formula; symmetry; system; functional; H-Al bond length (2 nearest Al atoms) [angstrom]; H–Al stretching force constant for the 2 nearest Al neighbors [eV/Å²]; H-O bond length (6 nearest O atoms) [angstrom]; H–O stretching force constant for the 6 nearest O neighbors [eV/Å²]
α-Al2O3; R-3c; H_i, charge state -1; r2SCAN; 1.65; 4.9; 2.13; 4.5